Computed values

r2SCAN+rVV10 predicts that the (10-10) surface of Co3AuSn2 (space group P-3m1) (7.5 Å film) has a work function of 4.67 eV.
DFT-PBEsol predicts that trigonal MoTi₂CrN₄ (space group P3m1) has a lattice constant a of 2.800 Å, a lattice constant c of 10.77 Å, a density of 6.805 g/cm³, a mean distance to the nearest neighbour of 2.080 Å and a shortest distance between two atoms of 2.030 Å.
DFT (LDA) predicts that In-site Ti (Ti_In) (site 2 of 3) in monoclinic Ga₅In₃P₇Sb (space group Pm) (substituted fraction x = 1/6) (remark: doubtful: the moment doesn't fit the electron count, so bands are partly filled on this k-mesh) has a calculated gap between filled and empty levels of 0.000 eV.
DFT-r2SCAN gives a (110) film of La2Sc (about 10 Å thick, with Ag for the outermost La) a work function of 3.45 eV.
DFT-r2SCAN predicts that Si-site Sn (Sn_Si) in hexagonal HfBeSi (space group P6₃/mmc) (substituted fraction x = 1/24) has a substitution energy of 2.01 eV.
MACE-MPA-0 (machine-learned potential) predicts that trigonal Yb₆O₆Se₂S (space group P3̄1m) (remark: doubtful: it relaxed to a cell whose proportions differ from the given one's by over 8%) has a highest zone-centre vibration of the computed cell of 429.2 cm⁻¹ and an energy of mixing from Yb2O2Se and Yb2O2S in the P-3m1 structure of 1.754 meV/atom.
HSE03 predicts that a (0001) film of Cr3N2 (about 7 Å thick, with O for the outermost N) has a work function of 5.09 eV.
EAM (force field) gives L12 PdCo₃ (111) (8.3 Å thick layer) a surface energy of 1.78 J/m².
DFT-HSE06 predicts that tetragonal Ti₆C₂N (101) (space group P4₂/mnm) (8.7 Å thick layer) (remark: doubtful: it includes the strain energy of another functional's geometry) has a surface energy of 3.09 J/m².
DFT-PBEsol gives monoclinic Zn₃MgS₂Te₂ (space group Pm) a mean electron mass of 0.13 electron masses.
r2SCAN+rVV10 predicts that monoclinic Pd₂SiGeSe₆ (space group Cm) has an energy of formation of -0.40 eV per atom.
SevenNet-0 (machine-learned potential) gives Fe3Ir3Co8 (space group Cmmm) a bulk modulus of 206 GPa.
r2SCAN+D3(BJ) gives monoclinic V₇NbB₈ (space group C2) (remark: doubtful: it includes the strain energy of another functional's geometry) an energy of mixing from VB and NbB in the I41/amd structure of 33.27 meV/atom.
TASK gives monoclinic In₂Cu₂Sb (100) (space group C2/m) (8.6 Å thick layer) a density of states within about 0.2 eV of the Fermi level of 0.448 states/eV per atom.
vdW-DF-cx predicts that cubic ZnCuNiRh (110) (space group F4̄3m) (6.1 Å thick layer) has a density of states within about 0.2 eV of the Fermi level of 1.411 states/eV per atom.
r2SCAN+SOC gives Nb-site Ga (Ga_Nb) in C15 Cr₂Nb (substituted fraction x = 1/8) a density of states within about 0.4 eV of the Fermi level of 0.796 states/eV per atom.
DFT-HSE06 predicts that orthorhombic Ni₅Fe (010) (space group Cmmm) (10.4 Å thick layer) (remark: doubtful: the run may have ended in a false, metastable or unconverged electronic or spin state) has a work function of 4.34 eV.
DFT-r2SCAN predicts that a neutral Zn antisite on the La site (Zn_La) in tetragonal ZnMnLa₂N (space group P4/mmm) (periodic cell with 30 atoms) has a density of states within about 0.4 eV of the Fermi level of 0.597 states/eV per atom, a net spin moment of the cell of 0.001 μB and a largest spin moment on one atom of 3.180 μB.
DFT-HSE06 predicts that Cr-site Ti (Ti_Cr) in tetragonal CrTa₂ (space group I4/mmm) (substituted fraction x = 1/9) has a substitution energy of -0.09 eV.
DFT (LDA) predicts that the (100) surface of LiAs (space group P21/c) (10.2 Å film) has an electron affinity of 3.22 eV.
DFT-HSE06 predicts that rhombohedral Zn₃AuMg₄ (101̄0) (space group R3̄m) (5.3 Å thick layer) (remark: doubtful: it includes the strain energy of another functional's geometry) has a surface energy of 0.75 J/m².
r2SCAN+SOC gives tetragonal BiZrY (100) (space group I4/mmm) (6.4 Å thick layer) (remark: doubtful) a density of states within about 0.2 eV of the Fermi level of 1.380 states/eV per atom.
PBEsol+DMFT gives MnFe3 (space group P4/mmm) a largest lasting moment of a d shell in the paramagnet of 1.781 μB and a largest instantaneous moment of a d shell of 2.594 μB.
DFT-r2SCAN gives NaN3 (space group C2/m) a hole mass (harmonic mean over directions) of 2.231 m_e.